First-principles data

product complex (PC) for TaF₅ + HBr → TaBrF₄ + HF (protolysis, gas phase), spin singlet; PBE0-D3(BJ)//ωB97X-D3(BJ) (remark: not checked against measurements); relative enthalpy at 298 K (vs. separated reactants): -0.7 kJ mol⁻¹
a-Ga-Zn-O (cation ratio Ga:Zn = 1:2), Zn atom (with a share of the trapped electrons; neighbours O at 2.08 and 2.21 Å; H at 1.69 Å; nearest metal Ga at 2.52 Å; 1.36 Å from the defect) at an O vacancy holding one H (charge -1; as H on metal; the missing O was bonded to 1 Ga and 2 Zn; nearest metals Zn at 1.4 Å, Ga at 1.6 Å, Zn at 2.3 Å, Zn at 3.2 Å and Zn at 3.3 Å); r2SCAN meta-GGA (remark: a learned potential made the glass; metals trap two of the electrons, and in HSE06 such forms are almost never as stable as charge +1); additional s electron count in the atom's sphere compared with its defect-free value: 0.10
reaction Rh(acac)(cod)* → Rh(cyclo[CH2CH2CHCHCH2CHCHCH])(acac)* + H* on Rh(111) precovered with 5.7 CO per nm², 1.57 nm² cell, acac: acetylacetonate, cod: 1,5-cyclooctadiene; harmonic transition-state theory on rev-vdW-DF2 (remark: this method missed its lab check on clean surfaces' barriers; may be too fast, as any rise to the separated fragments isn't counted); base-10 logarithm of the forward reaction rate constant in s⁻¹ at 200 °C: 6.8; base-10 logarithm of the forward reaction rate constant in s⁻¹ at 300 °C: 7.9; base-10 logarithm of the forward reaction rate constant in s⁻¹ at 400 °C: 8.6
the reaction SiIN(C(CH3)(NCH(CH3)2))(CH(CH3)2)* → SiN(C(CH3)(NCH(CH3)2))(CH(CH3)2)* + I* on Co/Si-terminated CoSi2(110); harmonic transition-state theory on rev-vdW-DF2 (remark: this method missed its lab check on barriers; the barrier may be too low, as DFT didn't follow the whole path); base-10 logarithm of the forward reaction rate constant in s⁻¹ at 200 °C: 10.5; base-10 logarithm of the forward reaction rate constant in s⁻¹ at 300 °C: 10.9; base-10 logarithm of the forward reaction rate constant in s⁻¹ at 400 °C: 11.2; log10 of the reverse rate coefficient in s⁻¹ per surface site at 300 °C, for unit coverages of the reacting species: 2.2
monoclinic HfO₂(001) hydroxylated to 7.6 bridging OH/nm², reaction O-H* + (O)2GaMe* → (O)3Ga* + CH4 (later ligand exchange; following O-H* + GaMe3 → O-GaMe2* + CH4 and then O-H* + O-GaMe2* → (O)2GaMe* + CH4; the grafted Ga is bonded to three O of the surface), periodic cell with a 1.06 nm² cross section; r2SCAN+rVV10 (remark: may be largely strain); zero-point correction to ΔE_rxn to the separated products: -0.05 eV
cubic Ge (space group Fd-3m), Te_Ge at the perfect screw dislocation, Burgers vector 1/2⟨110⟩, line along ⟨110⟩, core structure: glide set, reconstructed with a double period, one defect per 16.1 Å of line; HSE06 on r2SCAN geometries (remark: not checked against measurements; an electronic state is unsure); lowest-formation-energy charge state in the dislocation core, E_F − E_V = 48% of E_g: 0.00 e; lowest-formation-energy charge state in the bulk crystal, E_F − E_V = 48% of E_g: 2 e; charge transition level ε(+1/0) at the dislocation core, relative to the bulk VBM: 0.22 eV; bulk defect level (+2/+1) above E_v: 0.60 eV
a-InGaZnO₄, In atom (bonded to 5 O; 3.63 Å from the defect) at interstitial H (charge +1; as a hydroxyl; nearest metals In at 2.5 Å, Zn at 2.5 Å, Zn at 2.5 Å, Ga at 2.8 Å and Zn at 3.1 Å); LAK on r2SCAN geometries (remark: such values missed their lab check, which had only other elements; a learned potential made the glass); QCC C_Q for In-115: -179 MHz
H-terminated Si(100)-(2×1) (one H per dimer atom), etch step H2O2(g) → H2O (near the surface, with no covalent bond to it) + O (on the site's neighbour Si and a further Si), with the surface's Si-Si and As-Si parted (the first reaction of H2O2 near the Si-Si back bond of (*Si)2(*SiH)SiH; doped with As; As in place of a subsurface Si, two bonds from the site), periodic slab with a lateral area of 1.18 nm²; RPBE//r2SCAN+rVV10 (remark: not checked against measurements; a state is metallic, and so sensitive to the k-mesh); binding energy of the reactant to the surface (negative if bound): 0.14 eV
a-Ga-Zn-O (cation ratio Ga:Zn = 5:1), Ga atom (bonded to 4 O; 3.22 Å from the defect) at interstitial H (charge -1; as H on metal; nearest metals Ga at 1.6 Å, Ga at 2.7 Å, Ga at 3.2 Å, Ga at 3.2 Å and Zn at 3.4 Å); r2SCAN meta-GGA (remark: not checked against measurements; a learned potential made the glass; usually not the lowest form at this charge; includes a lasting rearrangement of the glass; without the cell's charged background, about 0.2 eV higher per unit of positive charge; with the core hole its sign may differ); initial-state Ga 1s binding energy relative to the average for gallium in the defect-free film: 0.15 eV; defect-induced initial-state shift in the Ga 1s binding energy of the same atom: -0.01 eV
acetylacetone (enol) adsorbed on hydroxylated tetragonal SrTiO3(001), SrO-ended, with 3.3 OH that bridge two Sr and 3.3 lattice OH per nm², molecular adsorption, coverage 0.83 nm⁻²; r2SCAN+rVV10 (remark: the real surface's reconstruction is left out; the surface is metastable, as it has a lower form; at best metastable, as a reacted form is lower in r2SCAN+rVV10; a bond of the surface opens); net charge of the adsorbed species by Bader partitioning: -0.34 e; vacuum-level change caused by the adsorbate: 1.14 eV
an O vacancy with added F near the interface of Al2O3 on GaN(0001), 1.1 Å into the amorphous Al2O3 from interface 2, the N face, (000-1), of GaN against Al2O3; HSE06 hybrid DFT (remark: one site in one model; a nearby site is lower; a lower state of another sort isn't counted; a lower structure may be missing; not checked against measurements); F binding energy, E_F at the top of the GaN valence band, reference interstitial F 5.2 Å into amorphous Al₂O₃, positive when bound: 3.67 eV
SiH₃SiH₂ adsorbed on Ru(10-15) with an Si precoverage of 5.9 nm⁻², simulation cell of 1.35 nm² in the surface plane; r2SCAN+rVV10//rev-vdW-DF2 (remark: the same calculation in rev-vdW-DF2 missed its lab check on clean surfaces; an adsorbate has partly split; an adsorbed state may be short-lived; the clean surface was searched harder than the layer); change in adsorbate binding energy from the clean surface (positive = weakened, negative = strengthened): 0.44 eV